clean (010) surface of β-Ga2O3, surface O atom (bonded to 2 Ga, and to Mo of the adsorbate; 0.2 Å above the adsorbate-free surface's top heavy atom) beside reacted MoO2Cl2 (split into ClMoO2 (on Ga and O) and Cl (on Ga)), adsorbed at an areal density of 0.73/nm² | r2SCAN+rVV10 (remark: the surface is metastable, as it has a lower form; other products may be lower) | shortest O–Ga bond length 1.94 Å | maximum O–Ga bond length 2.10 Å | O–Mo bond length to the adsorbate 1.99 Å